Simulation summary

formula & space group & case & theory & result \\
\hline
NaCaSb & P-62m & - & HSE06 & computed least direct gap 1.51 eV; computed band gap with spin-orbit coupling 1.38 eV \\
LiBeAs & P4/nmm & - & GW (G0W0@r2SCAN) & computed band gap 2.07 eV \\
Nb2Sn & Pnma & element: Sn & PBEsol, harmonic & root-mean-square displacement of Sn along one axis at 298 K by PBEsol 0.066 Å \\
elpasolite Rb2NaErF6 & - & - & r²SCAN & static dielectric constant 9.7 \\
NSF3 & P6_3mc & - & r2SCAN+D4 & density 2.07 g/cm³; energy above competing phases 447 meV/atom \\
Cs2HgTe2 & I4/mmm & - & r²SCAN & volume 57.5 Å³/atom \\
Cd2Si2SbAs3 & C2 & - & a calculation of effective masses (r2SCAN on HSE06's structure, without spin-orbit coupling) & mean hole mass 0.25 mₑ; density-of-states mass of the electrons 0.08 mₑ; electron mass in the lightest direction 0.08 mₑ; electron mass in the heaviest direction 0.10 mₑ; electrons' distance to the next band at their edge 0.72 eV; density-of-states mass of the holes 0.30 mₑ \\
LaRu2P2 & I4/mmm & - & PBEsol & logarithmic mean energy of the phonons that couple 12.4 meV; London penetration depth without defects 57 nm; coherence length without defects 144 nm; spread of the superconducting gap over the Fermi surface 120 %; product of λ and the phonons' mean square energy 281 meV² \\